First-principles data

Within DFT (PBE), the (0001) surface of β-Ge3N4 in P63/m (7.8 Å film) is found to have a valence band maximum below the vacuum level of 5.94 eV.